First-principles data

cubic Re2Co21B6 in Fm-3m by DFT-r2SCAN (remark: the crystal is unstable) -> exothermicity of reaction with solid S 1.07 eV per S atom
Ta2Co21B6 in Fm-3m by DFT-r2SCAN (remark: the crystal is unstable) -> exothermicity of reaction with solid S 1.32 eV per S atom